- Tl4OCl2 (I-42m, no. 121): r2SCAN+rVV10 volumetric mass density 7.22 g/cm³, energy relative to competing phases 87 meV atom⁻¹, energy of cohesion 3.02 eV per atom
- Ba2Zn (I4/mmm): r2SCAN+rVV10 volumetric mass density 4.44 g/cm³, energy relative to competing phases -17 meV atom⁻¹, energy of cohesion 2.19 eV per atom, N(E_F) 1.07 per eV per atom
- Li2SrNF (Cmcm, no. 63): r2SCAN+rVV10 volumetric mass density 3.04 g/cm³, energy relative to competing phases 34 meV atom⁻¹, energy of cohesion 3.82 eV per atom
- RbZnVO4 (P31c, no. 159): DFT (r2SCAN) volumetric mass density 3.67 g/cm³, energy relative to competing phases -25 meV atom⁻¹, energy of cohesion 4.92 eV per atom